First-principles data

Within DFT (HSE06), orthorhombic CrO (chromous oxide) (Cmcm) (start: HSE06) is found to have a band gap of the HSE06 run from which G0W0 starts of 3.08 eV.
Within DFT-PBE, orthorhombic Re₅TaB₂ (Amm2) (spin polarisation off) is found to have a computed band gap of 0.00 eV.
CaPbN2 (R-3m) was studied in hybrid DFT (HSE06), where its computed least direct gap equals 1.32 eV.
Within DFT (r2SCAN), cubic SnMgCa (F4̄3m) is found to have a density of 3.35 g/cm³, an energy above competing phases of 94 meV/atom and a cohesive energy of 2.91 eV/atom.